r²SCAN gives a 2D form of ScSb₃Se₄Te₂ (uniaxial ΔL/L0 = +2% along the in-plane direction orthogonal to a shortest lattice vector) a transverse strain in the plane of -0.367 %.
r²SCAN predicts that a 2D form of ZrSnSSe₃ (uniaxial ΔL/L0 = +2% along the in-plane direction orthogonal to a shortest lattice vector) has a transverse strain in the plane of -0.404 %.
r²SCAN gives a 2D form of HfZrS₂Te₂ (uniaxial ΔL/L0 = +1.5% along the in-plane direction orthogonal to a shortest lattice vector) a transverse strain in the plane of -0.272 %.
GGA-PBEsol gives a sheet of CoCrS2Br2 (+2% uniaxial strain along a shortest lattice vector) a transverse strain in the plane of -0.176 %.
r²SCAN predicts that a 2D form of TaMoS₂Se₂ (+1% uniaxial strain along the shortest lattice vector) has a transverse strain in the plane of -0.260 %.
HSE gives a 2D form of WMoS₃Se (uniaxial ΔL/L0 = +2% along the in-plane direction orthogonal to a shortest lattice vector) a transverse strain in the plane of -0.425 %.
r²SCAN predicts that a 2D form of WMo₂ReS₈ (-1% uniaxial strain along the shortest lattice vector) has a transverse strain in the plane of 0.369 %.
r²SCAN gives a 2D form of Sb₄SSeTe₄ (-1% uniaxial strain along the shortest lattice vector) a transverse strain in the plane of 0.468 %.